Calculated properties

| Compound | System | Theory | Remark | Result |
|---|---|---|---|---|
| Mo(110)-(2×1) with 0.5 ML of O in threefold hollow sites | surface Mo atom (bonded to 2 O and 10 Mo, and to Mo of the adsorbate; 1.1 Å below the adsorbate-free surface's top heavy atom) beside reacted Mo(C6H6)2 (split into C6H6Mo (on Mo and O) and C6H6 (with no bond to the surface)), adsorbed at an areal density of 0.89/nm² | PBEsol ΔSCF on r2SCAN+rVV10 geometries | its lab check passed, but had no case like this; other products may be lower | Mo 3d5/2 core-level binding energy (CLBE, Fermi-level reference, aligned to one measured peak) 228.08 eV; Mo 3d5/2 core-level shift with respect to the substrate line 0.18 eV |
| a-InGaZnO4 at a low density of 4.75 g/cm³ | In atom (bonded to 5 O and 1 H; to 5 O without the defect; 2.03 Å from the defect) at interstitial H (charge -1; as H on metal; nearest metals Ga at 1.7 Å, In at 2.0 Å, In at 2.4 Å, In at 3.2 Å and Ga at 3.4 Å) | LAK on r2SCAN geometries | such values missed their lab check, which had only other elements; a learned potential made the glass; usually not the lowest form at this charge; the sign means little, as η is near 1 | ¹¹⁵In quadrupolar coupling constant C_Q -145 MHz |
| β-Si3N4(0001) slab terminated by 6.0 NH2 and 6.0 NH per square nanometer of surface | surface N atom (bonded to 2 H and Si, and to Zn of the adsorbate; donating an H bond to N; level with the adsorbate-free surface's top heavy atom) beside the adsorbed product of the step N-H* + ZnEt2 → N-ZnEt* + C2H6, adsorbed at an areal density of 0.67/nm² | r2SCAN on r2SCAN+rVV10 geometries | the product may have lower forms | net Bader charge of the nitrogen atom in the ground state -1.61 e; Bader charge on core-ionised N, counting the hole's positive charge -1.42 e |
| hydroxylated alpha-Al2O3 (1-102) carrying 4.1 × 10¹⁴ terminal and 4.1 × 10¹⁴ bridging OH per cm² | band of the Al-O stretch of OH bonded to Al (mixed with the motion of the slab's own bonds; 5 modes per cell), cell area 1.2 nm² | r2SCAN+rVV10 | not checked against measurements | integrated IR absorption intensity per cell, polarised along the surface normal 180 km/mol |
| gas-phase dissociation SiF3(NHMe) → SiF3 + NHMe | - | PBE0-D3(BJ)//ωB97X-D3(BJ) | not checked against measurements | bond dissociation energy at 0 K 4.59 eV |
| methylated a-SiO2 (SiOCH model) with 2.8 Si-CH3 and 1.4 OH per nm² | SiH4 adsorbed, 1.45 nm² supercell, gas pressure 10 Pa | transition-state theory on HSE06-D3(BJ)//r2SCAN+rVV10 | not checked against measurements; one patch of a glass that a learned potential made; the slab may have a lower form | log10 of the equilibrium fractional coverage by the intact molecule at 250 °C, ignoring reactions -6.5 |
| electron attachment to an isolated TiCl2(NH2)2 molecule with dissociation into neutral TiCl2(NH2) and the NH2⁻ anion | - | r2SCAN-D4//ωB97X-D3(BJ) | not checked against measurements | thermochemical onset at 0 K 2.98 eV |
| gaseous GaMe2(OSiH3) | name: dimethyl(siloxo)gallium | CCSD(T)//ωB97X-D3(BJ) | not checked against measurements | VIE 10.04 eV; AIE 9.22 eV; adiabatic electron affinity 0.28 eV; vertical electron detachment energy of the anion 1.33 eV |
| isolated neutral H–Ne atom pair | unrestricted formalism, lowest electronic state obtained | scalar-relativistic r2SCAN | - | total spin squared ⟨S²⟩ at an interatomic distance of 0.6 Å 0.75; total spin squared ⟨S²⟩ at an interatomic distance of 0.7 Å 0.75; total spin squared ⟨S²⟩ at an interatomic distance of 0.8 Å 0.75; total spin squared ⟨S²⟩ at an interatomic distance of 0.9 Å 0.75; total spin squared ⟨S²⟩ at an interatomic distance of 1 Å 0.75; total spin squared ⟨S²⟩ at an interatomic distance of 1.1 Å 0.75 |
| 6-cation-layer rutile (P42/mnm) TiO2(101) slab in vacuum | (2×1) cell, 3 H2O(ads)/50 Å² on each side | r2SCAN+rVV10 | not checked against measurements | σ_surf along the 9.17 Å cell vector (tension-positive convention) -0.52 N/m; tension-positive surface stress at right angles to the cell's 9.17 Å side -0.44 N/m; magnitude of the surface stress fxy (x along the 9.17 Å cell edge) 0.09 N/m |
| Ta at the (11-23)[1-100] symmetric tilt grain boundary in hcp Ru | substituting for Ru, 1.21 solute atoms per nm² | PBEsol + Landauer transport | the same calculation in r2SCAN missed its lab check on pure metals' clean boundaries; may not be converged | ΔγGB (specific resistance change from the clean GB) 0.007 fΩ m²; AR 0.655 fΩ m²; ⟨R⟩, average electron reflection probability 53.1 %; Landauer conductance divided by cross-sectional area 0.8107 ×10¹⁵ S/m² |
| fragmentation of gas-phase Ru(CO)2(PH3)⁺ to CO⁺ and neutral Ru(CO)(PH3) | - | ωB97M-V//ωB97X-D3(BJ) | not checked against measurements; unsure, as CCSD(T) disagrees; a ground state's spin is unsure | dissociation energy (T = 0 K) 9.29 eV |
| Cu(100) (clean surface) | ordered monolayer of the phosphonic acid C8H19O3P (R-PO(OH)2 → RPO3* + H2, R = octyl), molecules packed at 4.51 per nm², 2 to a cell | r2SCAN+rVV10 on rev-vdW-DF2 geometries | this kind of calculation missed its lab check; such changes were mostly too negative | WF shift vs. uncoated substrate 0.06 eV |
| Rh(111) surface, no adsorbates or surface termination groups | reaction SiH3(NiPr2) → SiH3* + NiPr2* (dissociative adsorption), 0.99 nm² surface cell | RPBE//r2SCAN+rVV10 | not checked against measurements; crowded by its periodic images; its electronic state is in doubt; other bonds change too; r2SCAN+rVV10's magnetism here may be an artefact | energy of reaction, from isolated reactants to product -0.89 eV |
| Ta at the Rh(111)/α-quartz SiO2(0001) coincidence interface with O-terminated SiO2 | interfacial solute density of one atom per 0.81 nm², 13:4 surface cells in coincidence at 13.9°, SiO2 side strained by -1.5% and -1.5% | r2SCAN meta-GGA | this method missed its lab check; an idealized interface, with no sites tried inside the SiO2; the host has moments that may be an artifact; the fracture surfaces are metastable; the bare oxygen-rich face may have a lower form | Rice-Wang change in cleavage work per impurity atom (negative when embrittling), impurity left on the Rh side of the cleaved interface 1.83 eV; solute-induced change in work of separation, with the solute on the Rh side after fracture 0.36 J/m² |
| clean Si(001)-(2×1) with rebonded SB steps | reaction SiH4(g) → SiH3* + H* (dissociative adsorption) at the two atoms of the upper terrace's last dimer (bare Si and bare Si), 4.73 nm² surface cell | transition-state theory on r2SCAN+rVV10 | this method missed its lab check on barriers; the steps were kept buckled, though a level form with spins is lower in some methods | log10 of the rate in s⁻¹ per unoccupied site for gas-phase reactant at 1 Torr crossing the barrier at 400 °C 2.9; log10 of the rate in s⁻¹ per unoccupied site for gas-phase reactant at 1 Torr crossing the barrier at 600 °C 2.9; log10 of the rate in s⁻¹ per unoccupied site for gas-phase reactant at 1 Torr crossing the barrier at 800 °C 3.0; log10 of the rate in s⁻¹ per unoccupied site for gas-phase reactant at 1 Torr crossing the barrier at 1000 °C 3.1; log10 of the rate constant in s⁻¹ from the adsorbed state at 400 °C 8.8; log10 of the rate constant in s⁻¹ from the adsorbed state at 600 °C 9.5 |